Simulation summary

Within PBEsol ΔSCF on r2SCAN+rVV10 geometries, a C atom (in C4H9S; bonded to 3 H and C) of reacted BuSH (split into C4H9S (on Ru) and H (on Ru)) on bare Ru(0001) (coverage 0.99 per nm²) (remark: its lab check passed, but had no case like this; other products may be lower) is found to have a core-level C 1s binding energy (from the Fermi level, calibrated to one measured line) of 284.46 eV. Within r2SCAN+rVV10//rev-vdW-DF2, SiHI3 on the Si-terminated (111) surface of NiSi2 (remark: the same calculation in rev-vdW-DF2 missed its lab check) is found to have an adsorption energy (negative if bound) of -0.69 eV and a formation energy (against HI(g), SiH4(g) and H2(g)) of -2.79 eV. Within r2SCAN+rVV10, InMe3 adsorbed on hydroxylated α-Al2O3(0001), with 15.3 bridging OH per nm² (coverage 0.73 per nm², intact) is found to have a deformation energy of the surface of 0.16 eV, a deformation energy of the adsorbate of 0.29 eV, an interaction energy of the deformed adsorbate and surface of -1.74 eV and a nonlocal dispersion term of the adsorption energy of -0.42 eV. Within ωB97M-V//ωB97X-D3(BJ), gaseous CrO2Cl⁻ (anion of: chlorodioxochromium) is found to have a ground-state spin multiplicity of 3. Within r2SCAN, a Zn atom (bonded to 4 O; 2.80 Å from the defect) at an O vacancy (charge +2; the missing O was bonded to 2 In and 1 Ga; nearest metals Ga at 2.0 Å, In at 2.4 Å, Zn at 2.8 Å, Ga at 2.8 Å and In at 2.8 Å) in a-InGaZnO4 (low density, 4.75 g/cc) (remark: not checked against measurements; a learned potential made the glass; includes a lasting rearrangement of the glass; without the cell's charged background, about 0.2 eV higher per unit of positive charge; with the core hole its sign may differ) is found to have an initial-state Zn 1s binding-energy shift (relative to its element's mean in the defect-free film) of 0.18 eV and an initial-state Zn 1s binding-energy shift (relative to the same atom without the defect) of 0.82 eV. gaseous W(OH)3 (name: trihydroxotungsten) was studied in r2SCAN-D4//ωB97X-D3(BJ) (remark: not checked against measurements; a ground state's spin is unsure), where its vertical ionization energy equals 7.55 eV, its adiabatic ionization energy equals 6.38 eV, its vertical electron affinity equals 0.61 eV and its adiabatic electron affinity equals 0.79 eV. Within HSE06 on r2SCAN+rVV10 geometries, B-for-Al substitution at the (21-30) 180° domain wall of wurtzite-structure AlN (an IDB* with a kink every 2½ cells, whose step moves those kinks, at -2% biaxial strain across the polar axis, charge 0, one defect per 81 Å² of wall) (remark: not checked against measurements) is found to have a binding energy to the wall (positive if they attract) of 0.310 eV and a size of its energy difference between the two domains of 0.000 eV. Within PBEsol, F migration by the vacancy mechanism in hexagonal La2O3 (P-3m1) (path: the lowest for long-range travel within one plane, on O's site, paired with a vacancy of O, charge +3) (remark: the pair may not be bound; a rival form or path lies close; not checked against measurements) is found to have a lowest principal value of the saddle's elastic dipole less the ground state's orientation average (positive if it expands the crystal) of 1.0 eV, a middle principal value of the saddle's elastic dipole less the ground state's orientation average (positive if it expands the crystal) of 4.2 eV and a highest principal value of the saddle's elastic dipole less the ground state's orientation average (positive if it expands the crystal) of 5.9 eV. Within r2SCAN+rVV10, the reaction MoCl5 → MoCl4* + Cl* at a full inhibitor layer of trimethoxy(propyl)silane (bound by Si(nPr)(OMe)3 → SiC5H13O2* + CH2O* + ½ H2; 2.0 per nm²) on bare W(110) (1.48 nm² cell) (remark: an unconfirmed saddle; the reference layer relaxed to a lower form) is found to have a Bader charge of the reacting Mo atom at the transition state of 0.97 e and a Bader charge of the reacting Cl atom at the transition state of -0.62 e. A surface N atom (bonded to H and Si, and to Hf of the adsorbate; donating an H bond to N; level with the adsorbate-free surface's top heavy atom) beside the adsorbed product of the step N-H* + HfCl4 → N-HfCl3* + HCl on (10-10) face of beta-Si3N4 bearing 4.5 NH2 and 4.5 NH species per square nanometre (coverage 0.76 per nm²) was studied in r2SCAN on r2SCAN+rVV10 geometries (remark: the product may have lower forms), where its Bader charge of N (ground state) equals -1.78 e and its Bader charge of N (with the core hole, counting its charge) equals -1.46 e. Within transition-state theory with Eckart tunneling on PBE0-D3(BJ)//ωB97X-D3(BJ), MoO2I2 + HCHO → Mo(HCOO)(OH)I2 (addition, gas phase) (remark: not checked against measurements; needs a change of spin, so may be far slower; may be far slower at low pressure; a path in another spin may be far faster) is found to have a log10 of the rate constant in cm³ molecule⁻¹ s⁻¹ (100 °C, singlet path, high-pressure limit) of -40.8, a log10 of the rate constant in cm³ molecule⁻¹ s⁻¹ (200 °C, singlet path, high-pressure limit) of -35.9, a log10 of the rate constant in cm³ molecule⁻¹ s⁻¹ (300 °C, singlet path, high-pressure limit) of -32.5 and a log10 of the rate constant in cm³ molecule⁻¹ s⁻¹ (400 °C, singlet path, high-pressure limit) of -30.0. An O atom (in C7H12NOZr; bonded to H and Zr; accepting an H bond from O, donating an H bond to O) of the adsorbed product of the step O-Zr(C5H5)(NMe2)2* + H2O → O-Zr(C5H5)(NMe2)(OH)* + HNMe2 (earlier: ZrCp(NMe2)3 binds at O-H and loses NMe2 as HNMe2) on α-cristobalite SiO2(101) surface with 4.9 single silanol groups per nm² (coverage 0.61 per nm²) was studied in r2SCAN on r2SCAN+rVV10 geometries (remark: the product may have lower forms), where its Bader charge of O (ground state) equals -1.30 e, its Bader charge of O (with the core hole, counting its charge) equals -0.97 e and its adsorbate's gain of Bader electrons with the core hole (which overstates the charge transfer) equals 0.14. the gas-phase dissociative electron attachment e⁻ + ZnMe(nPr) → Zn(nPr) + CH3⁻ was studied in CCSD(T)//ωB97X-D3(BJ) (remark: not checked against measurements), where its thermochemical threshold energy at 0 K equals 3.09 eV. a C vacancy near the interface of SiO2 on the polar faces of 4H-SiC (0.6 Å into the 4H-SiC from interface 2, the C face, (000-1), of 4H-SiC against SiO2, at a site bonded to 4 Si) was studied in HSE06 (remark: one site in one model; the defect moves or rebonds away from this site), where its net spin moment (charge state +1) equals 1 μB, its shortest distance across the vacancy, Si-Si (charge state +1) equals 3.09 Å and its largest Hirshfeld spin of one atom, on Si (charge state +1) equals 0.51 μB. the gas-phase reaction Sn(NEtMe)4 + H2O → Sn(NEtMe)3(OH) + HNEtMe was studied in PBE0-D3(BJ) (remark: not checked against measurements; the reactants first form a complex; the barrier from the reactants' complex may be much higher), where its activation enthalpy at 298 K (one step, from separated reactants) equals -8.1 kJ/mol and its activation entropy at 298 K and 1 bar (one step, from separated reactants) equals -177 J/(mol K). The reaction Si-H + NH3 → Si-NH2 + H2 of one molecule with one Si-H bond in amorphous SiC:H with a hydrogen content of 42 at.% (simulation cell Si40C44H60) (at one 1.48 Å bond picked as typical, with the attacked Si bonded to 1 H, 1 C and 2 Si, and the leaving H to 1 Si) was studied in rev-vdW-DF2 on r2SCAN+rVV10 geometries (remark: the same calculation in r2SCAN+rVV10 missed its lab check on reaction energies; the glass is a bond-switching model), where its reaction energy (from the free gas and the empty glass, with the by-product removed to the gas, negative if favourable) equals 0.32 eV. Within r2SCAN+rVV10, tetragonal (P42/nmc) Hf0.5Zr0.5O2 with Al on 6.25% of the cation sites, Sc on 6.25% of the cation sites and compensating vacancies on 3.12% of the O sites (stress-free, one quasi-random Hf14Zr14Al2Sc2O62 cell) (remark: not checked against measurements; the tetragonal cell is distorted, and is tetragonal only on average; the cell is held, and may deform if free) is found to have a mean optical permittivity of 4.74. the reaction IrFCl3(g) + e⁻ → IrFCl2(g) + Cl⁻(g) was studied in PBE0-D3(BJ)//ωB97X-D3(BJ) (remark: not checked against measurements), where its thermochemical threshold energy at 0 K equals -1.00 eV. Within transition-state theory on r2SCAN+rVV10, RuO4 adsorbed on a full inhibitor layer of aniline (bound by aniline → C6H6N* + ½ H2; 5.4 per nm²) on bare Cu(111) slab (1.48 nm² cell) (remark: not checked against measurements; with estimated vibrations) is found to have a Arrhenius activation energy of molecular desorption (250 °C) of 0.52 eV, a log10 of the prefactor of molecular desorption in s⁻¹ (250 °C) of 15.4, a log10 of the rate constant of molecular desorption in s⁻¹ (150 °C) of 9.2, a log10 of the rate constant of molecular desorption in s⁻¹ (250 °C) of 10.4 and a log10 of the rate constant of molecular desorption in s⁻¹ (350 °C) of 11.2. The reaction N-H* + SiH3(NiPr2) → N-SiH3* + HNiPr2 (first ligand exchange) on AlN(10-10) passivated with NH2 on Al and H on N, one on each top-layer atom (0.93 nm² cell) was studied in rev-vdW-DF2//r2SCAN+rVV10 (remark: r2SCAN+rVV10 missed its lab check on barriers; a higher saddle may lie on the way), where its activation barrier (from the adsorbed state) equals 0.88 eV, its transition-state energy (relative to the separated reactants) equals 0.41 eV, its reverse barrier (from the adsorbed products) equals 0.84 eV and its overall barrier (largest rise from any state to a later one, desorption included) equals 0.88 eV. Within ωB97M-V/SMD//B3LYP-D4, the reaction of Si(NH2)3(NHSiH3) with H2SO4 in aqueous solution to form SiH3(NH2) and Si(NH2)3(OS(O)2(OH)) (undissociated molecules at 1 mol/L in pure water, no explicit solvent) (remark: checked against only a few measurements) is found to have a Gibbs energy of reaction at 25 °C of -118.3 kJ/mol and an electronic energy of reaction of -123.7 kJ/mol. (Ga, Sb) co-doped anatase TiO2 (2 Ga_Ti + 2 Sb_Ti in 8 f.u.) (lowest arrangement found, stress-free, space group P2, the ideal anatase cell's axes a ≤ b) was studied in LDA (remark: the same calculation in r2SCAN+rVV10 missed its lab check), where its soft-mode frequency along a equals 268 cm-1, its soft-mode frequency along b equals 268 cm-1, its soft-mode frequency along c equals 183 cm-1, its soft-mode share of the ionic permittivity along a equals 0.25, its soft-mode share of the ionic permittivity along b equals 0.25 and its soft-mode share of the ionic permittivity along c equals 0.10. Within ωB97M-V//ωB97X-D3(BJ), the electron-induced loss of a singly charged hydrogen cation from gas-phase BH2I leaving neutral BHI and 2 free electrons (remark: not checked against measurements) is found to have a thermochemical threshold energy at 0 K of 17.92 eV. Within RPBE, Ta3AlC2 MAX phase (remark: not checked against measurements) is found to have an electron-phonon coupling constant λ of 0.0808, a transport electron-phonon coupling constant λ_tr (along a) of 0.0784, a transport electron-phonon coupling constant λ_tr (along c) of 0.0808 and a logarithmic average phonon energy ω_log of 22.1 meV.